First-principles data

orthorhombic CaRuAl₂ (Cmcm) was studied in r2SCAN meta-GGA, where its volume equals 19.9 Å³/atom. Within r2SCAN meta-GGA, Sc7Pt3 (P63mc) is found to have a net magnetic moment of 0.29 μB/atom. Within r2SCAN meta-GGA, LuCu2Al (R-3m) is found to have a net magnetic moment of 0.00 μB/atom. Within HSE06 under pressure (with r²SCAN's cells and pressures), rhombohedral TlVF₆ (R3̄) is found to have a least direct HSE06 gap's slope with the logarithm of the volume of 5.92 eV. Within HSE06 hybrid DFT, Tl2AgSbSe3 (P213) is found to have a theoretical least direct gap of 1.53 eV. Within r²SCAN+rVV10, trigonal Ta₂CS₂ (P3m1) is found to have a net magnetic moment of 0.00 μB/atom. Within HSEsol, monoclinic K₃NaS₂ (P2₁/m) is found to have a net magnetic moment of 0.00 μB/atom. Within r2SCAN meta-GGA, hexagonal YTaN₂ (P6₃/mmc) is found to have a density of 10.26 g/cm³, an energy above competing phases of 24 meV/atom, a cohesive energy of 7.05 eV/atom and a states at Fermi level of 0.02 per eV per atom. Within r2SCAN meta-GGA, Yb2AlSi2 (P4/mbm) is found to have a net magnetic moment of 0.00 μB/atom. Within r²SCAN+rVV10, trigonal CsPt₃Bi₃ (P3̄m1) is found to have a net magnetic moment of 0.00 μB/atom. Within r2SCAN meta-GGA, tetragonal TiNiZn (I4mm) is found to have a formation energy of -0.30 eV/atom. Pt4AlSi (P4/nmm) was studied in the RPA on formation and cohesion (on PBEsol's orbitals), where its formation energy by the RPA equals -0.74 eV per atom. tetragonal B₂AsP (I4̄2d) was studied in r2SCAN meta-GGA, where its electronic permittivity by r2SCAN equals 9.12. monoclinic Ra₂SrMoO₆ (C2/m) was studied in HSE06 with spin-orbit coupling, where its theoretical band gap equals 3.51 eV. Within DFT (PBE), PbFCl-type SrClF is found to have a formation energy of -3.26 eV/atom. Within r²SCAN+rVV10, rhombohedral Ba₂NBr (R3̄m) is found to have a volume of 28.8 Å³/atom.